Calculated properties

[rev-vdW-DF2] bare Au(111), ordered monolayer of the phosphonic acid C7H9O3P (R-PO(OH)2 → RPO3H* + ½ H2, R = benzyl), 4.58 molecules per nm², 2 per cell (remark: this kind of calculation missed its lab check; such tilts were far too large; without the herringbone reconstruction): mean tilt of the tails from the surface normal = 22 degrees
[rev-vdW-DF2] pristine TiN(100), ordered monolayer of the carboxylic acid C12H24O3 (R-COOH → RCOO* + ½ H2, R = 11-hydroxyundecyl), 3.2 molecules per nm², 2 per cell (remark: this kind of calculation missed its lab check; such tilts were far too large): mean tilt of the tails from the surface normal = 57 degrees
[rev-vdW-DF2] pristine RuO2(110), ordered monolayer of C6H6O (R-OH → RO* + H*, R = phenyl, H* on a surface anion), 3.4 molecules per nm², 2 per cell (remark: this kind of calculation missed its lab check; r2SCAN+rVV10's magnetism here may be an artefact; such tilts were far too large; without spin, though the layer may be magnetic): mean tilt of the tails from the surface normal = 47 degrees
[rev-vdW-DF2] bare Ga2O3(010) in its β phase, ordered monolayer of the thiol C8H18S (R-SH → RS* + H*, R = octyl, H* on a surface anion), 2.91 molecules per nm², 2 per cell (remark: this kind of calculation missed its lab check; such tilts were far too large): mean tilt of the tails from the surface normal = 58 degrees
[rev-vdW-DF2] bare Al(111) surface, ordered monolayer of the thiol C12H26S (R-SH → RS* + ½ H2, R = dodecyl), 4.15 molecules per nm², 2 per cell (remark: this kind of calculation missed its lab check; such tilts were far too large): mean tilt of the tails from the surface normal = 42 degrees
[rev-vdW-DF2] pristine MgO(100), ordered monolayer of the sulfonic acid C4H10O3S (R-SO3H → RSO3* + H*, R = butyl, H* on a surface anion), 3.25 molecules per nm², 2 per cell (remark: this kind of calculation missed its lab check; such tilts were far too large): mean tilt of the tails from the surface normal = 61 degrees
[rev-vdW-DF2] bare Ir(111) surface, ordered monolayer of the carboxylic acid C7HF5O2 (R-COOH → RCOO* + ½ H2, R = pentafluorophenyl), 3.14 molecules per nm², 2 per cell (remark: this kind of calculation missed its lab check; such tilts were far too large): mean tilt of the tails from the surface normal = 0.0 degrees
[rev-vdW-DF2] bare CoSi2(111), ending in a Si-Co-Si trilayer, ordered monolayer of the carboxylic acid C7H6O2 (R-COOH → RCOO* + ½ H2, R = phenyl), 3.28 molecules per nm², 2 per cell (remark: this kind of calculation missed its lab check; such tilts were far too large): mean tilt of the tails from the surface normal = 7 degrees
[rev-vdW-DF2] pristine RuAl(110), ordered monolayer of the alcohol C10H5F17O (R-OH → RO* + ½ H2, R = 1H,1H,2H,2H-perfluorodecyl), 2.28 molecules per nm², 2 per cell (remark: this kind of calculation missed its lab check; r2SCAN+rVV10's magnetism here may be an artefact; such tilts were far too large): mean tilt of the tails from the surface normal = 55.5 degrees
[rev-vdW-DF2] bare wurtzite ZnO(10-10), ordered monolayer of the alcohol C12H26O (R-OH → RO* + H*, R = dodecyl, H* on a surface anion), 3.98 molecules per nm², 2 per cell (remark: this kind of calculation missed its lab check; such tilts were far too large; protons moved, so the layer isn't quite the equation's product): mean tilt of the tails from the surface normal = 46 degrees
[rev-vdW-DF2] bare rutile SnO2(110), ordered monolayer of the thiol C6H6S (R-SH → RS* + H*, R = phenyl, H* on a surface anion), 4.66 molecules per nm², 2 per cell (remark: this kind of calculation missed its lab check; sensitive to the slab's thickness; such tilts were far too large): mean tilt of the tails from the surface normal = 35 degrees
[rev-vdW-DF2] bare tetragonal SrTiO3(001), SrO-ended, ordered monolayer of the sulfonic acid C18H38O3S (R-SO3H → RSO3* + H*, R = octadecyl, H* on a surface anion), 2.2 molecules per nm², 2 per cell (remark: this kind of calculation missed its lab check; such tilts were far too large): mean tilt of the tails from the surface normal = 66.5 degrees
[rev-vdW-DF2] bare Ni(111) surface, ordered monolayer of the phosphonic acid C12H11O3P (R-PO(OH)2 → RPO3H* + ½ H2, R = biphenyl-4-yl), 3.85 molecules per nm², 2 per cell (remark: this kind of calculation missed its lab check; such tilts were far too large): mean tilt of the tails from the surface normal = 33.5 degrees
[rev-vdW-DF2] bare Ru(10-10) surface, ordered monolayer of the amine C6H7N (R-NH2 → RNH2*, R = phenyl), 4.36 molecules per nm², 2 per cell (remark: this kind of calculation missed its lab check; such tilts were far too large): mean tilt of the tails from the surface normal = 29 degrees
[rev-vdW-DF2] bare W(110) surface, ordered monolayer of the carboxylic acid C13H23F3O2 (R-COOH → RCOO* + ½ H2, R = 12,12,12-trifluorododecyl), 4.04 molecules per nm², 2 per cell (remark: this kind of calculation missed its lab check; such tilts were far too large; a carboxylate has bent over, and binds through its carbon too): mean tilt of the tails from the surface normal = 42 degrees
[rev-vdW-DF2] pristine ZrN(100), ordered monolayer of the phosphonic acid C18H39O3P (R-PO(OH)2 → RPO3H* + ½ H2, R = octadecyl), 3.82 molecules per nm², 2 per cell (remark: this kind of calculation missed its lab check; such tilts were far too large): mean tilt of the tails from the surface normal = 49 degrees
[rev-vdW-DF2] bare rutile TiO2(110), ordered monolayer of the thiol C6HF5S (R-SH → RS* + H*, R = pentafluorophenyl, H* on a surface anion), 2.09 molecules per nm², 2 per cell (remark: this kind of calculation missed its lab check; sensitive to the slab's thickness; such tilts were far too large): mean tilt of the tails from the surface normal = 66 degrees
[rev-vdW-DF2] bare α-Al2O3(1-102), ordered monolayer of the phosphonic acid C4H11O3P (R-PO(OH)2 → RPO3H* + H*, R = butyl, H* on a surface anion), 2.74 molecules per nm², 2 per cell (remark: this kind of calculation missed its lab check; such tilts were far too large; protons moved, so the layer isn't quite the equation's product): mean tilt of the tails from the surface normal = 72.5 degrees
[rev-vdW-DF2] clean hexagonal La2O3(0001), ordered monolayer of the carboxylic acid C19H38O2 (R-COOH → RCOO* + H*, R = octadecyl, H* on a surface anion), 2.99 molecules per nm², 2 per cell (remark: this kind of calculation missed its lab check; such tilts were far too large; includes a rearrangement of the surface): mean tilt of the tails from the surface normal = 59.5 degrees
[rev-vdW-DF2] bare Nb(110), ordered monolayer of the phosphonic acid C8H19O3P (R-PO(OH)2 → RPO3H* + ½ H2, R = octyl), 5.21 molecules per nm², 2 per cell (remark: this kind of calculation missed its lab check; such tilts were far too large): mean tilt of the tails from the surface normal = 22 degrees